Simulation summary

* NbWSe2S2 (P3m1): PBE+D3(BJ) formation energy per atom -0.86 eV per atom
* La3TiAl2O9 (P4/mmm): SevenNet-l3i5 (machine-learned potential) formation energy per atom -3.26 eV per atom
* Ni4MnAl3 (Im-3m): PBE formation energy per atom -0.50 eV per atom
* RuNi2Si6 (P-3m1): r2SCAN formation energy per atom -0.35 eV per atom
* In3GaNAs3 (Pmm2): r2SCAN formation energy per atom -0.18 eV per atom
* B1 LiH: MACE-MPA-0 (machine-learned potential) formation energy per atom -0.47 eV per atom [lab value: formation enthalpy -90.54 kJ/mol, or -0.4692 eV/atom (298.15 K)]
* Hf3Nb2Al3 (P63/mcm): PBE (remark: doubtful: it includes the strain energy of another functional's geometry) formation energy per atom -0.34 eV per atom
* TiAlC2 (P4/mmm): LDA formation energy per atom -0.10 eV per atom
* Sr5Hg4Al (P4/mmm): PBE+rVV10L formation energy per atom -0.47 eV per atom
* Pb3ZrHf2O9 (P4/mmm): LDA formation energy per atom -2.85 eV per atom
* MnP-type IrSi (Pnma): PBE formation energy per atom -0.68 eV per atom [lab value: formation enthalpy -128 kJ/mol (298 K)]
* Ag2GeO3 (Cmc21): MACE-MPA-0 (machine-learned potential) formation energy per atom -0.97 eV per atom
* D03 TaW3: PBEsol formation energy per atom -0.09 eV per atom
* Nb3Ge (Pm-3m): SCAN formation energy per atom -0.26 eV per atom
* BaSrZr2O6 (Amm2): PBEsol formation energy per atom -3.38 eV per atom
* Ga2PAs (Cm): LAK (remark: doubtful: it includes the strain energy of another functional's geometry) formation energy per atom -0.51 eV per atom
* Ba2ZrTiO6 (P4/mmm): SevenNet-0 (machine-learned potential) formation energy per atom -3.19 eV per atom
* AgCo (P-6m2): PBEsol formation energy per atom 0.46 eV per atom
* WTaAl6 (C2/m): LDA formation energy per atom -0.24 eV per atom
* SrAg4PbO4 (C2): r2SCAN+rVV10 (remark: doubtful: it includes the strain energy of another functional's geometry) formation energy per atom -0.95 eV per atom
* CsFeW2O8 (P-3c1): PBE+U formation energy per atom -2.10 eV per atom
* Gd3Al2P4 (C2/c): PBE+U formation energy per atom -0.96 eV per atom
* Rb5Cl3Br2 (Immm): PBE (remark: doubtful: it includes the strain energy of another functional's geometry) formation energy per atom -1.92 eV per atom
* GeBeSeTe (P-6m2): SCAN (remark: doubtful: it includes the strain energy of another functional's geometry) formation energy per atom -0.14 eV per atom